Simulation summary

With transition-state theory on optB88-vdW//r²SCAN+rVV10, we obtain for the reaction [C2H3O2]* + CoCp(CO)2 → [C2H3O2]Co(C5H5)(CO)* + CO (CoCp(CO)2 = dicarbonyl(cyclopentadienyl)cobalt) at a full inhibitor layer of acetic acid (bound by AcOH + OH* → C2H3O2* + H2O; 3.4 per nm²), less one molecule per cell, on amorphous SiO2 with 4.1 OH/nm² (cell footprint 1.45 nm², gas pressure set to 10 Pa) (remark: not checked against measurements; a structure isn't fully relaxed; an unconfirmed saddle; one patch of a glass that a learned potential made; the slab has a lower form; with estimated vibrations) a log10 of the net turnover frequency in s⁻¹ at 150 °C, neglecting competing reactions of -13.1, a log10 of the net turnover frequency in s⁻¹ at 250 °C, neglecting competing reactions of -10.6 and a log10 of the net turnover frequency in s⁻¹ at 350 °C, neglecting competing reactions of -9.0.

Calculations on the reaction [C6H13S]* + Mo(CO)6 → [C6H13S]Mo(CO)5* + CO at a full inhibitor layer of hexanethiol (bound by HexSH → C6H13S* + ½ H2; 5.9 per nm²) on clean Mo(110) (cell footprint 1.54 nm², gas pressure set to 10 Pa) with transition-state theory on r²SCAN+rVV10 (remark: not checked against measurements; from a constrained structure, not a true saddle; the final products' energy is unknown; the top may be a constrained point on the way into the layer; with estimated vibrations) yield a log10 of the net turnover frequency in s⁻¹ at 150 °C, neglecting competing reactions of -67.4, a log10 of the net turnover frequency in s⁻¹ at 250 °C, neglecting competing reactions of -55.2 and a log10 of the net turnover frequency in s⁻¹ at 350 °C, neglecting competing reactions of -46.8.

Calculations on the reaction CCTBA → C12H9Co2O6* + H* (by C-H scission; CCTBA = dicobalt hexacarbonyl tert-butylacetylene) on clean Co(0001) (cell footprint 1.47 nm², gas pressure set to 10 Pa) with transition-state theory on optB88-vdW//r²SCAN+rVV10 (remark: r2SCAN+rVV10 missed its lab check on sticking probabilities; with estimated vibrations) yield a log10 of the net turnover frequency in s⁻¹ at 150 °C, neglecting competing reactions of 4.1, a log10 of the net turnover frequency in s⁻¹ at 250 °C, neglecting competing reactions of 4.1, a log10 of the net turnover frequency in s⁻¹ at 350 °C, neglecting competing reactions of 4.0 and a log10 of the net turnover frequency in s⁻¹ at 450 °C, neglecting competing reactions of 4.0.

With transition-state theory on HSE06-D3(BJ)//r²SCAN+rVV10, we obtain for the reaction Ru(tmm)(CO)3 → RuC7H6O3* (in which the surface's O-H bond parts; Ru(tmm)(CO)3 = tricarbonyl(trimethylenemethane)ruthenium) at a full inhibitor layer of aniline (bound by aniline + OH* → C6H6N* + H2O; 3.3 per nm²) on hydroxylated hexagonal La2O3(0001), with 10.0 OH per nm² (1.20 nm² cell, gas at 10 Pa) (remark: not checked against measurements; includes a rearrangement of the surface; other bonds change too; the inhibitors move aside, over an unknown barrier; the slab has a lower form; the surface has many forms, and lower ones may exist; with estimated vibrations) a log10 of the net turnover frequency in s⁻¹ at 150 °C, neglecting competing reactions of -16.3, a log10 of the net turnover frequency in s⁻¹ at 250 °C, neglecting competing reactions of -13.4 and a log10 of the net turnover frequency in s⁻¹ at 350 °C, neglecting competing reactions of -11.5.

Calculations on the reaction O-H* + HfCl4 → O-HfCl3* + HCl at a full inhibitor layer of (dimethylamino)trimethylsilane (bound by SiMe3(NMe2) + H* → SiC3H9* + C2H7N; 3.1 per nm²), less one molecule per cell, on HfO2(-111) (monoclinic, hydroxylated, terminal OH 2.3/nm², bridging OH 2.3/nm²) (cell footprint 1.31 nm², gas pressure set to 10 Pa) with transition-state theory on ωB97M-V//r²SCAN+rVV10 (remark: not checked against measurements; from a constrained structure, not a true saddle; the reference layer relaxed to a lower form; with estimated vibrations) yield a log10 of the net turnover frequency in s⁻¹ at 150 °C, neglecting competing reactions of -5.0, a log10 of the net turnover frequency in s⁻¹ at 250 °C, neglecting competing reactions of -1.4 and a log10 of the net turnover frequency in s⁻¹ at 350 °C, neglecting competing reactions of 1.0.

With transition-state theory on optB88-vdW//r²SCAN+rVV10, we obtain for the reaction HfCp(OMe)3 → C8H13HfO3* + H* (by C-H scission, with the H going to the surface's N; HfCp(OMe)3 = (cyclopentadienyl)trimethoxohafnium) on uncovered cubic TaN(100) in a distorted form (cell footprint 1.54 nm², gas pressure set to 10 Pa) (remark: r2SCAN+rVV10 missed its lab check on sticking probabilities; a structure isn't fully relaxed; its electronic state is in doubt; the ideal slab's distortion is peculiar to this cell; the product can fall back, so it assumes a further step that takes 1 s) a log10 of the net turnover frequency in s⁻¹ at 150 °C, neglecting competing reactions of -9.3, a log10 of the net turnover frequency in s⁻¹ at 250 °C, neglecting competing reactions of -7.7, a log10 of the net turnover frequency in s⁻¹ at 350 °C, neglecting competing reactions of -6.6 and a log10 of the net turnover frequency in s⁻¹ at 450 °C, neglecting competing reactions of -5.7.

Calculations on the reaction [C4H9O3P]H* + MoF6 → [C4H9O3P]MoF5* + HF at a full inhibitor layer of butylphosphonic acid (bound by BuPO3H2 → PC4H10O3* + ½ H2; 5.4 per nm²), less one molecule per cell, on clean W(110) (cell footprint 1.48 nm², gas pressure set to 10 Pa) with transition-state theory on rev-vdW-DF2//r²SCAN+rVV10 (remark: not checked against measurements; a higher saddle may lie on the way; an unconfirmed saddle; the reference layer relaxed to a lower form; with estimated vibrations) yield a log10 of the net turnover frequency in s⁻¹ at 250 °C, neglecting competing reactions of 3.9, a log10 of the net turnover frequency in s⁻¹ at 400 °C, neglecting competing reactions of 4.1 and a log10 of the net turnover frequency in s⁻¹ at 550 °C, neglecting competing reactions of 4.1.

Calculations on the reaction MoH(C5H5)2* + H2 → MoH2(C5H5)2* + H* (with that H on an atom that held the fragment, and then MoC10H12 leaves to the gas) on β-Si3N4(0001) with 6.0 OH and 6.0 NH per nm², carrying the product of O-H* + MoCp2H2 → O-MoH(C5H5)2* + H2 (1.50 nm² cell, gas at 10 Pa) with transition-state theory on ωB97M-V//r²SCAN+rVV10 (remark: not checked against measurements; an upper limit; the slab has a lower form) yield a log10 of the net turnover frequency in s⁻¹ at 150 °C, neglecting competing reactions of -15.0, a log10 of the net turnover frequency in s⁻¹ at 250 °C, neglecting competing reactions of -11.6, a log10 of the net turnover frequency in s⁻¹ at 350 °C, neglecting competing reactions of -9.2 and a log10 of the net turnover frequency in s⁻¹ at 450 °C, neglecting competing reactions of -7.5.

Calculations on the reaction Ru(EtCp)2 → C14H17Ru* + H* (by C-H scission; Ru(EtCp)2 = bis(ethylcyclopentadienyl)ruthenium) at a full inhibitor layer of chlorotrimethylsilane (bound by SiMe3Cl → SiC3H8Cl* + ½ H2; 2.5 per nm²), less one molecule per cell, on clean Ru(0001) (cell footprint 1.57 nm², gas pressure set to 10 Pa) with transition-state theory on r²SCAN+rVV10 (remark: not checked against measurements; assumes that the H is carried off; the inhibitors move aside, over an unknown barrier; with estimated vibrations) yield a log10 of the net turnover frequency in s⁻¹ at 150 °C, neglecting competing reactions of 3.9, a log10 of the net turnover frequency in s⁻¹ at 250 °C, neglecting competing reactions of 3.0 and a log10 of the net turnover frequency in s⁻¹ at 350 °C, neglecting competing reactions of 2.3.

Calculations on the reaction Ru(EtCp)2 → C14H17Ru* + H* (by C-H scission; Ru(EtCp)2 = bis(ethylcyclopentadienyl)ruthenium) on model Ru native oxide: disordered RuO2 overlayer on Ru(0001), 3.8 OH per nm² (cell footprint 1.57 nm², gas pressure set to 10 Pa) with transition-state theory on rev-vdW-DF2//r²SCAN+rVV10 (remark: this method missed its lab check on sticking probabilities; a by-product's leaving isn't counted; an approximate top, which may be no true saddle; its electronic state is in doubt; one patch of a glass that a learned potential made; the product can fall back, so it assumes a further step that takes 1 s) yield a log10 of the net turnover frequency in s⁻¹ at 150 °C, neglecting competing reactions of 2.0, a log10 of the net turnover frequency in s⁻¹ at 250 °C, neglecting competing reactions of -0.3, a log10 of the net turnover frequency in s⁻¹ at 350 °C, neglecting competing reactions of -2.6 and a log10 of the net turnover frequency in s⁻¹ at 450 °C, neglecting competing reactions of -4.2.

Calculations on the reaction Ru(dmbd)(CO)3 → Ru(dmbd)(CO)2* + CO (Ru(dmbd)(CO)3 = tricarbonyl(2,3-dimethylbutadiene)ruthenium) on OH-passivated 4H-SiC(0001) (one Si–OH bond per topmost Si) (cell footprint 0.98 nm², gas pressure set to 10 Pa) with transition-state theory on HSE06-D3(BJ)//r²SCAN+rVV10 (remark: r2SCAN+rVV10 missed its lab check on sticking probabilities; from a constrained structure, not a true saddle; on the hexagonally stacked one of this polytype's two terraces; with estimated vibrations) yield a log10 of the net turnover frequency in s⁻¹ at 150 °C, neglecting competing reactions of -21.9, a log10 of the net turnover frequency in s⁻¹ at 250 °C, neglecting competing reactions of -18.3, a log10 of the net turnover frequency in s⁻¹ at 350 °C, neglecting competing reactions of -15.8 and a log10 of the net turnover frequency in s⁻¹ at 450 °C, neglecting competing reactions of -14.0.

With transition-state theory on r²SCAN+rVV10, we obtain for the reaction Ru(EtCp)2 → Ru(EtCp)* + EtCp* (Ru(EtCp)2 = bis(ethylcyclopentadienyl)ruthenium) at a full inhibitor layer of 1-hexene (bound by BuCHCH2 → C6H11* + ½ H2; 2.7 per nm²), less one molecule per cell, on clean Cu(111) (cell footprint 1.48 nm², gas pressure set to 10 Pa) (remark: not checked against measurements; from a constrained structure, not a true saddle; the inhibitors move aside, over an unknown barrier; the product can fall back, so it assumes a further step that takes 1 s; with estimated vibrations) a log10 of the net turnover frequency in s⁻¹ at 150 °C, neglecting competing reactions of -18.8, a log10 of the net turnover frequency in s⁻¹ at 250 °C, neglecting competing reactions of -17.6 and a log10 of the net turnover frequency in s⁻¹ at 350 °C, neglecting competing reactions of -16.8.